Computed values

formula	symmetry	case	functional	remark	result
wurtzite GaN	P6$_3$mc	manganese incorporated on the gallium sublattice next to cadmium incorporated on the gallium sublattice, charge -1, spin 2, about Cs symmetry, nucleus: Ga with 4 N at 1.95 Å, 3.18 Å from the atom with the most spin, mean of 2 alike	DD-PBE0 on HSE06 geometries	the isotropic part lacks core polarization	gallium-69 contact hyperfine constant 10.6 MHz; ⁶⁹Ga anisotropic hyperfine parameter b (A∥ = a + 2b) 0.70 MHz
V_O–Cl pair near the orthorhombic HfO$_2$(100)/amorphous SiO$_2$ heterointerface	-	0.7 Å into the orthorhombic HfO2 from interface 1	HSE06	one site in one model	total spin magnetic moment (q = +1) 0.00 Bohr magnetons; nearest-neighbor distance of the Cl atom, to Hf, charge state +1 2.389 Å; intrinsic atomic orbital charge, Cl atom, q = +1 -0.13 e
amorphous In-Ga oxide (In:Ga = 1:5)	-	O atom (bonded to 3 Ga; 2.95 Å from the defect) at interstitial H (charge +1; as a hydroxyl; nearest metals Ga at 2.4 Å, Ga at 2.5 Å, Ga at 2.6 Å, In at 2.8 Å and Ga at 2.8 Å)	HSE06 on r2SCAN geometries	such values missed their lab check; a learned potential made the glass	¹⁷O NMR quadrupolar coupling parameter C_Q 5.65 MHz
a-Ga-Zn-O (cation ratio Ga:Zn = 1:2)	-	Ga atom (bonded to 4 O; 3.86 Å from the defect) at an O vacancy holding one H (charge +1; as H on metal; the missing O was bonded to 2 Ga and 1 Zn; nearest metals Ga at 2.1 Å, Zn at 2.3 Å, Ga at 2.4 Å, Ga at 3.0 Å and Zn at 3.2 Å)	LAK on r2SCAN geometries	such values missed their lab check; a learned potential made the glass; includes a lasting rearrangement of the glass	gallium-71 quadrupolar coupling C_Q 22.1 MHz
reactant complex of the gas-phase oxidative addition Rh(acac) + SiHCl3 → RhH(SiCl3)(acac)	-	triplet; acac: acetylacetonate	ωB97X-D3(BJ)	a ground state's spin is unsure	entropy change from the isolated reactants at 298 K and 1 bar -168.6 J/(mol K)
Si(111), with one Cl on each top Si atom	-	F atom (bonded to Si of the surface; F-surface Si 1.61 Å) of reacted XeF2 (split into Xe (with no bond to the surface) and 2 × F (on Si)), coverage 0.87 per nm²	r2SCAN ΔSCF on r2SCAN+rVV10 geometries	not checked against measurements; other products may be lower	F 1s binding energy shift relative to F bonded to Xe in gas-phase XeF$_2$ -0.92 eV; initial-state contribution to the fluorine 1s chemical shift from fluorine bonded to xenon in XeF$_2$ vapour 0.31 eV; final-state contribution to the F 1s core-level shift relative to F bonded to Xe in gas-phase XeF$_2$ -1.23 eV
amorphous In-Ga-Zn oxide (In:Ga:Zn = 2:1:2)	-	In atom (neighbours O at 2.09, 2.18, 2.20, 2.22 and 2.33 Å; H at 1.81 Å; nearest metal Zn at 2.89 Å; 1.81 Å from the defect) at an O vacancy holding one H (charge +1; as H on metal; the missing O was bonded to 2 In and 1 Ga; nearest metals In at 2.0 Å, Ga at 2.0 Å, In at 2.1 Å, Ga at 3.2 Å and Zn at 3.6 Å)	HSE06 on r2SCAN geometries	such values missed their lab check, which had only other elements; a learned potential made the glass; includes a lasting rearrangement of the glass	quadrupole coupling constant C_Q of ¹¹⁵In 251 MHz; quadrupole asymmetry parameter η 0.32
monoclinic HfO$_2$	P2$_1$/c	oxygen self-interstitial next to niobium incorporated on the hafnium sublattice, charge 0, spin 1/2, about C1 symmetry	DD-PBE0 on HSE06 geometries	this charge is never the stable one	net unpaired spin on all hafnium atoms combined -0.04 electrons; net unpaired spin on all niobium atoms combined 0.00 electrons; net unpaired spin on all oxygen atoms combined 1.04 electrons
CH3CHI adsorbed on Ru(0001) precovered with 1.3 dmpd per nm²	-	1.59 nm² cell, dmpd: 2,4-dimethylpentadienyl	RPBE//rev-vdW-DF2	the same calculation in rev-vdW-DF2 missed its lab check on clean surfaces; the clean surface's cell may differ in width	ΔE$_{ads}$ relative to the clean surface (positive = weaker adsorption) -1.31 eV
substitutional Mn at the Al site of the Σ5 (210)[001] symmetric tilt grain boundary in CsCl-type NiAl	-	one solute atom per 0.73 nm²	PBEsol	not checked against measurements	solute segregation energy to the energetically preferred site from a substitutional site in bulk NiAl (negative if bound) -0.26 eV
C_i near the a-HfO$_2$/a-In$_3$GaZn$_2$O$_8$ interface	-	0.9 Å into the amorphous In3GaZn2O8 from interface 2, bonded to 3 O at charge +4, bonded to 1 In + 2 O at charge +2	r²SCAN	one site in one model; shallow levels aren't counted; includes a wider rearrangement of the stack; its depth differs with its charge	stable charge state q for any E$_F$ in the a-In$_3$GaZn$_2$O$_8$ gap 4 e
Zn on Hf's site near the interface of amorphous HfO2 on amorphous InGa3Zn2O8	-	5.6 Å into the amorphous HfO2 from interface 2, at a site bonded to 7 O	HSE06	one site in one model	total spin magnetic moment (q = +2) 0.00 Bohr magnetons; nearest-neighbor distance of the Zn atom, to O, charge state +2 1.908 Å; intrinsic atomic orbital charge, Zn atom, q = +2 1.53 e
Si$_3$H$_8$(ads) → SiH$_3$SiH$_2$SiH$_2$(ads) + H(ads) on Si-terminated tetragonal MoSi$_2$(112), CO-precovered at 9.7 nm⁻²	-	1.24 nm² cell	harmonic transition-state theory on RPBE//rev-vdW-DF2	the layer has a lower arrangement that the search missed; the surface itself rearranges; counts from the reactant's rearranged layer; the top may be too high, as its layer is in a higher form than the reactant's; may include a further rebuilding of the surface; any barrier to entering the layer is left out	log10 of the unblocked reaction probability per gas-surface encounter at 300 °C (no blocking by the layer) -27.3
reaction Al(acac)Cl* → Al(acac)* + Cl* on Al/Cu-terminated θ-CuAl2(101)	-	acac: acetylacetonate	harmonic transition-state theory on optB88-vdW//rev-vdW-DF2	the same calculation in rev-vdW-DF2 missed its lab check on barriers	decadic logarithm of the forward rate coefficient in s⁻¹ at 200 °C 6.0; decadic logarithm of the forward rate coefficient in s⁻¹ at 300 °C 7.5; decadic logarithm of the forward rate coefficient in s⁻¹ at 400 °C 8.5
amorphous In-Zn oxide (In:Zn = 1:1)	-	Zn atom (bonded to 5 O at 1.94 to 2.22 Å), defect-free, quenched sample 7	LAK on r2SCAN geometries	such values missed their lab check; a learned potential made the glass; the sign means little, as η is near 1	⁶⁷Zn NQCC (C_Q) 30.8 MHz
a-InGaZnO (In:Ga:Zn = 2:1:1)	-	O atom (bonded to 4 In; 2.60 Å from the defect) at interstitial H (charge +1; as a hydroxyl; nearest metals In at 2.5 Å, In at 2.5 Å, Ga at 2.5 Å, Ga at 2.5 Å and In at 2.9 Å)	HSE06 on r2SCAN geometries	such values missed their lab check; a learned potential made the glass	¹⁷O NMR quadrupolar coupling parameter C_Q 3.29 MHz